formula, symmetry, system, functional, remark, result
O2Si, P-3m1, -, LDA, -, lowest zone-center optical phonon frequency (negative if imaginary) 565.8 cm⁻¹
AlAsHNa, P63mc, -1% uniaxial strain along [11-20], WC, -, total energy per atom referenced to zero strain 0.538 meV atom⁻¹; applied uniaxial stress (σ > 0 for tension) -0.868 GPa
MgN2Sn, I41/amd, -, HSE06, -, elastic tensor component C13 115.4 GPa; elastic tensor component C33 269.1 GPa; elastic tensor component C44 175.5 GPa; Poisson's ratio (Voigt–Reuss–Hill average) 0.194; polycrystalline longitudinal elastic wave velocity vl 7.463 km/s; transverse wave speed cT in a polycrystalline solid 4.598 km/s
CsBeBr2Cl, Cmc21, -, PBEsol, -, "relative permittivity εr (electronic contribution, averaged over directions) 2.857; orientationally averaged refractive index in the long-wavelength limit 1.690"
Al2Bi2Sr, P63/mmc, -, PET-OMAD-S (machine-learned potential), -, lowest zone-center optical phonon frequency (negative if imaginary) 32.88 cm⁻¹
KMnF2Cl2, P4/mmm, -, PBEsol, -, lowest zone-center optical phonon frequency (negative if imaginary) 87.62 cm⁻¹
CdHg3MgSe5, R3m, -, PBEsol, -, formation enthalpy -0.47 eV/atom
Al2InNP2, I-4m2, -4.5% uniaxial strain along [001], PBEsol on HSE06 bands with spin–orbit coupling, -, "electron mobility (directional average, 300 K) 1530 cm²/Vs; μe along the stress axis at 300 K 1982 cm²/Vs; mean electron mobility transverse to the applied stress at 300 K 1304 cm²/Vs; directionally averaged hole mobility at 300 K 140.9 cm²/Vs; hole mobility parallel to the applied stress at 300 K 89.92 cm²/Vs; mean hole mobility transverse to the applied stress at 300 K 166.4 cm²/Vs"
Ga3Mg, Pm-3m, -, PBEsol, -, mean atomic volume 17.6 Å³ per atom
AlO4Ta, F-43m, on the lattice of AlVO4, OFR2, -, calculated minimum direct energy gap 4.995 eV
L12 Pd3Ti, Pm-3m, -1.5% biaxial strain in the (111) plane, HISS, -, mean carrier speed at the Fermi energy 3.422 10⁵ m/s; total energy per atom referenced to zero strain 8.700 meV atom⁻¹; half-trace of the in-plane stress tensor (compression negative) -6.543 GPa
CuMgSi2Sr, I-4m2, -, HISS+SOC, -, mean atomic volume 19.8 Å³ per atom
CuAl2-type AgIn2, -, "-4.5% biaxial strain in the (110) plane, other dimensions held", HSE06, without LO-TO splitting, maximum zone-center phonon frequency (no LO-TO splitting) 230 cm⁻¹
CaNi2P2, Fmmm, on the lattice of SmNi2P2, PBEsol+SOC, -, N(E) within ~0.4 eV of EF 0.516 states/eV per atom
NTi2, P-3m1, on the lattice of Hf2N, SCAN, -, N(E) within ~0.2 eV of EF 0.842 states/eV per atom; mean carrier speed at the Fermi energy 2.280 10⁵ m/s
As2BrCClSr2, Cm, -, optB88-vdW, without LO-TO splitting, maximum zone-center phonon frequency (no LO-TO splitting) 1048 cm⁻¹
In2SSe2, R-3m, -, LDA, -, elastic tensor component C33 42.74 GPa; elastic tensor component C44 14.41 GPa; Poisson's ratio (Voigt–Reuss–Hill average) 0.291
Al2C2HfSc3, P3m1, -, PBEsol, -, N(E) within ~0.2 eV of EF 0.628 states/eV per atom; Voigt–Reuss–Hill shear modulus 66.77 GPa; aggregate Young's modulus Y (VRH) 164.6 GPa; elastic tensor component C11 206.3 GPa; elastic tensor component C12 65.92 GPa; elastic tensor component C13 45.12 GPa
Ti2Nb2CN3, P4mm, -, PET-OMAD-S (machine-learned potential), -, bulk modulus B0 279 GPa
BaMgOS, P63mc, -, r2SCAN, -, "lowest zone-center optical phonon frequency (negative if imaginary) 52.28 cm⁻¹; relative permittivity εr (electronic contribution, averaged over directions) 3.776; orientationally averaged refractive index in the long-wavelength limit 1.943; birefringence (ne − no) -0.083"
CsO2Rb, C2221, -, PBEsol, -, calculated band gap Eg 1.99 eV
Ir5Ru, Cmmm, +1% biaxial strain in the (001) plane, PBEsol+DMFT, -, largest lasting magnetic moment of any d shell in the paramagnetic regime 0.120 μB; largest equal-time local magnetic moment of any d shell 1.572 μB; quasiparticle mass renormalization 1.041
C2GeSi, R3m, +0.5% uniaxial strain along [0001], r2SCAN, -, mean atomic volume 11.7 Å³ per atom
antiperovskite Ca3SnO, Pm-3m, -, PET-OMAD-S (machine-learned potential), -, Voigt–Reuss–Hill shear modulus 46.12 GPa; aggregate Young's modulus Y (VRH) 110.0 GPa; elastic tensor component C11 109.2 GPa; elastic tensor component C12 34.59 GPa; elastic tensor component C44 53.13 GPa; Poisson's ratio (Voigt–Reuss–Hill average) 0.192